Simulation summary

Calculations on C$_{15}$H$_8$N$_2$OS in P2$_1$, monoclinic with r2SCAN+rVV10 yield an electron mass (along b) of 3.9 m_e and an electron mass (along c) of 32 m_e.
Calculations on Mg$_{12}$ScY$_3$ in P4/mmm, tetragonal with DFT-r2SCAN yield a field gradient Vzz (Sc) of -1.32 ×10²¹ V/m², a field gradient's asymmetry (Sc) of 0.00, a quadrupole coupling size (Sc) of 7.03 MHz and a highest NQR line (Sc) of 1.51 MHz.
With DFT-r2SCAN, we obtain for ordered YSe$_{0.5}$S$_{0.5}$ in R$\bar{3}$m, rhombohedral an interband ε2 (3 eV) of 2.1 and an interband ε2 (5 eV) of 5.6.
Calculations on LaY2Co2 in C2/c with DFT-r2SCAN yield a Curie Weiss temperature of 333 K.
Calculations on Ag(BF4)F in P4/n with DFT-r2SCAN yield a gap slope with pressure of 9.5 meV/GPa, a calculated gap slope with log volume of -0.31 eV, a calculated least direct gap slope with log volume of 0.15 eV, a log moment slope with log volume of 0.33 and a hydrostatic bulk modulus of 32.4 GPa.
Calculations on Cl$_6$OsRb in R$\bar{3}$m, rhombohedral with DFT-HSE06 yield a calculated least direct gap of 2.24 eV.
Calculations on YPd2Sb2 in P4/nmm with DFT-r2SCAN yield a unscreened plasma energy of free electrons of 3.15 eV, a least unscreened plasma energy over polarisations of 2.94 eV, a lowest plasmon of 14.48 eV, a plasmonic quality −ε1/ε2 at 633 nm of 0.03, a sunlight absorbed by an opaque piece of 45 % and a daylight through a 10 nm film of 26 %.
Calculations on CRhZr$_3$ in Cmcm, orthorhombic with DFT-r2SCAN yield a mean Bader basin volume (Zr) of 15.0 Å³, a mean Bader basin volume (Rh) of 26.8 Å³ and a mean Bader basin volume (C) of 14.8 Å³.